## Ca1 Sn3 Te4 (space group Pm-3m, No. 221)
PBEsol results
density ρ: 6.055 g/cc
average nearest-neighbor distance ⟨d<sub>NN</sub>⟩: 3.144 Å
cell length a: 6.288 Å
mean separation ⟨d⟩ between tin and its 6 closest neighbors: 3.144 Å
mean separation ⟨d⟩ between calcium and its 6 closest neighbors: 3.144 Å